Ag₃Ga₂AlSe₆ (I-4); DFT-r2SCAN; highest polar longitudinal frequency: 363 cm-1